Calculated properties

Formula & System & Method & Remark & Stable charge across the gap of In0.5Ga0.5As [e] \\
\hline
Ga vacancy point defect near the junction of InP(001) and In0.5Ga0.5As lattice-coherent with it in the plane & 5.2 Å into the In0.5Ga0.5As from interface 1, at a site bonded to 4 As & r²SCAN & one site in one model; shallow levels aren't counted; the defect moves or rebonds away from this site & 1 \\
As vacancy near the Al2O3/cation-terminated In0.5Ga0.5As(001) interface & 7.9 Å into the In0.5Ga0.5As from interface 1, the upper cation-terminated (001) face of In0.5Ga0.5As against Al2O3, at a site bonded to 2 Ga + 2 In & HISS & one site in one model; shallow levels aren't counted & 1 \\